Simulation summary

trigonal AlYSi (P31m, no. 157) by DFT-HSE06 => average DOS within approximately ±0.4 eV of the Fermi level 0.324 states/eV per atom
Ga3AlAs4 (P21), Ge substituting for Ga (site 3 of 3), 1 in 12 by DFT-PBEsol => substitution energy 0.92 eV
bcc Ta, (001) facet, 14.8 Å film by DFT-PBEsol => average DOS within approximately ±0.2 eV of the Fermi level 0.977 states/eV per atom
monoclinic Ni₂Pd₃Fe (P2/m, no. 10) by BLYP => magnetic moment per atom 0.89 μ_B/atom
monoclinic Sn₃S₃Se₂Te (Cm, no. 8), sheet, 1 layer by MACE-MPA-0 (machine-learned potential) (remark: doubtful: it includes the strain energy of another functional's geometry) => formation energy from the elements -0.29 eV per atom
tetragonal MnPdSrGe₂ (I4̄m2, no. 119) by DFT-PBEsol => formation energy from the elements -0.52 eV per atom
tetragonal In₄PAsSb₂ (I4̄2m, no. 121), neutral As vacancy defect (Vac_As), 32-atom cell by DFT-HSE06 => calculated electronic gap between occupied and empty levels 0.000 eV
tetragonal Zn₂Cu₄Ca (I4/mmm, no. 139), (101) facet, 7.8 Å film by HSE12s => average DOS within approximately ±0.2 eV of the Fermi level 0.395 states/eV per atom
tetragonal Nb₂La₂O₅S₂ (I4/mmm, no. 139), neutral Nb vacancy defect (Vac_Nb), 33-atom cell, from the pure elements by PET-MAD-S 1.6 (machine-learned potential) => defect formation enthalpy ΔHf 1.33 eV
AuCu2 (P63/mmc), neutral Cu vacancy (6-fold site), 36-atom cell by r2SCAN+SOC => average DOS within approximately ±0.4 eV of the Fermi level 0.306 states/eV per atom
tetragonal CoRu₃WSi₅ (P4mm, no. 99), (110) facet, 6.2 Å film by r2SCAN+rVV10 => average DOS within approximately ±0.2 eV of the Fermi level 0.572 states/eV per atom
tetragonal InTa₄ (I4/m, no. 87), (001) facet, 5.2 Å film by DFT-r2SCAN => work function Φ 3.69 eV
Sc2NiAs (Amm2), (010) surface, 7.3 Å film by DFT-HSE06 (remark: doubtful: it includes the strain energy of another functional's geometry) => surface energy 1.63 J/m2
rhombohedral Ti₃Hf₄C₂N₅ (R3m, no. 160) by DFT-r2SCAN => formation energy from the elements -1.68 eV per atom
monoclinic ZnBa₂NAs (P2₁/m, no. 11), (010) facet, 4.1 Å film by BEEF-vdW (remark: doubtful: it includes the strain energy of another functional's geometry) => surface energy 0.50 J/m2
Mg2Sc2MnS6 (C2/m) by optPBE-vdW (remark: doubtful) => mh* (harmonic average over directions) 1.462 m0